1. ordered Si2.5Ge0.5C2 (Imm2), uniaxial [010] strain of -3%, laterally clamped: DFT (PBEsol) density of states within about 0.2 eV of the Fermi energy 0.088 states/eV per atom, elastic strain energy 12.52 meV atom⁻¹, σ_uniaxial (tensile > 0) -11.17 GPa
2. MgCuO2 (P-6m2), +1% biaxial strain in the (0001) plane: DFT-LDA density of states within about 0.2 eV of the Fermi energy 0.443 states/eV per atom, Fermi velocity averaged over the Fermi surface 2.950 10⁵ m/s, elastic strain energy 1.590 meV atom⁻¹, mean in-plane stress (negative in compression) 2.434 GPa
3. gold antimonide (Au5Sb) (R32), +1.6% biaxial (0001) strain at constant perpendicular cell length: DFT (PBEsol) density of states within about 0.2 eV of the Fermi energy 0.271 states/eV per atom, mean in-plane stress (negative in compression) 3.926 GPa
4. sodium molybdenum selenide (NaMoSe3) (Pm-3m): DFT-LDA density of states within about 0.2 eV of the Fermi energy 0.707 states/eV per atom, Voigt–Reuss–Hill shear modulus 23.49 GPa, E_Hill 64.14 GPa, C11 129.8 GPa, C12 54.30 GPa, C44 16.92 GPa
5. BeAu (Pm-3m): DFT (r2SCAN) density of states within about 0.2 eV of the Fermi energy 0.223 states/eV per atom, Fermi velocity averaged over the Fermi surface 13.63 10⁵ m/s
6. Hf2Zr2CN2 (R3m): DFT (PBE) density of states within about 0.2 eV of the Fermi energy 0.411 states/eV per atom
7. AlBP2 (P-3m1), at 2 GPa: PBE+D3(BJ) density of states within about 0.2 eV of the Fermi energy 0.292 states/eV per atom
8. Au-Ga compound AuGa3 (Fm-3m): optB86b-vdW density of states within about 0.2 eV of the Fermi energy 0.321 states/eV per atom, Fermi velocity averaged over the Fermi surface 11.13 10⁵ m/s
9. ruthenium vanadium oxide (RuVO4) (Cmmm), (001) in-plane biaxial strain of +1.5%: DFT (PBEsol) density of states within about 0.2 eV of the Fermi energy 0.536 states/eV per atom, elastic strain energy 6.262 meV atom⁻¹, mean in-plane stress (negative in compression) 7.007 GPa
10. InBP2 (R3m), (0001) in-plane biaxial strain of +1.2%: DFT (PBEsol) density of states within about 0.2 eV of the Fermi energy 0.060 states/eV per atom, elastic strain energy 2.044 meV atom⁻¹, mean in-plane stress (negative in compression) 1.688 GPa
11. Co3NiGeSi3 (R3), [11-20]–[1-100] shear strain: +2.25%: DFT (PBE) density of states within about 0.2 eV of the Fermi energy 0.400 states/eV per atom
12. CdNiO2 (P3m1): DFT-LDA (remark: doubtful) density of states within about 0.2 eV of the Fermi energy 0.606 states/eV per atom
13. Ag-Cu-Sn compound Ag5CuSn2 (Pmm2), (100) in-plane biaxial strain of -1%: DFT (r2SCAN) density of states within about 0.2 eV of the Fermi energy 0.276 states/eV per atom
14. Ba-Hf-Zn compound BaHfZn2 (P4/mmm), uniaxially strained by -1% along [110]: DFT (PBEsol) density of states within about 0.2 eV of the Fermi energy 0.623 states/eV per atom, Fermi velocity averaged over the Fermi surface 4.105 10⁵ m/s, elastic strain energy 0.545 meV atom⁻¹, σ_uniaxial (tensile > 0) -0.870 GPa
15. tantalum manganese antimonide (Ta3Mn3Sb2) (Pmm2), (010) in-plane biaxial strain of +2.4%: vdW-DF-cx density of states within about 0.2 eV of the Fermi energy 0.699 states/eV per atom, spin polarisation near the Fermi level 26.31 %, largest atomic spin magnetic moment 2.444 μ_B
16. ytterbium manganese antimonide (YbMn2Sb2) (P-3m1), (0001) in-plane biaxial strain of -2%: DFT (PBE) (remark: doubtful: the average over energy may be far from the value at the Fermi level itself, and can even change the other way) density of states within about 0.2 eV of the Fermi energy 0.883 states/eV per atom